Tl2Ra3O6 (I4/mmm) by hybrid DFT (HSE06) => calculated band gap E<sub>g</sub> 0.0 eV
Er2 O12 S3 (Pbcn) by DFT (r2SCAN) => ⟨q<sub>Bader</sub>⟩(Er) 2.37 e, ⟨q<sub>Bader</sub>⟩(S) 4.17 e, ⟨q<sub>Bader</sub>⟩(O) -1.44 e
Au6 Ca1 Sr1 (Pm-3) by DFT (r2SCAN) => electronic density of states at the Fermi level N(E<sub>F</sub>) 0.29 per eV per atom
Ba1 O8 P2 Sc1 (P-3m1) by DFT (r2SCAN) => volumetric mass density 3.45 g/cm3
B4 Ta1 Ti1 (P6/mmm) by DFT (r2SCAN) => abs(C<sub>Q</sub>) for Ta 642 MHz, highest-frequency Ta NQR line 138 MHz, electric field gradient (EFG) V<sub>zz</sub> at boron nuclei 0.14 ×10²¹ V/m², asymmetry parameter η of the B EFG tensor 0.00, abs(C<sub>Q</sub>) for B 0.138 MHz, highest-frequency B NQR line 0.069 MHz
Ga1 I6 In3 K2 (C2/m) by r²SCAN+rVV10 => hull distance 75 meV per atom, cohesive energy E<sub>c</sub> 2.62 eV atom⁻¹, volumetric mass density 4.26 g/cm3, E<sub>form</sub> (SOC) -0.810 eV atom⁻¹
Pd1 Pt2 Sr6 (P-31m) by DFT (r2SCAN) => calculated band gap E<sub>g</sub> 0.0 eV
Cs1 Mo1 Rb1 S4 (P2<sub>1</sub>/m) by r²SCAN+rVV10 shifted to the HSE06 gap => refractive index in the long-wavelength limit 2.26, electronic contribution to the dielectric constant 5.11, n(589 nm) 2.52, birefringence in the long-wavelength limit 0.051, birefringence Δn at 589 nm 0.096, direct absorption edge (α = 1 μm⁻¹) 2.61 eV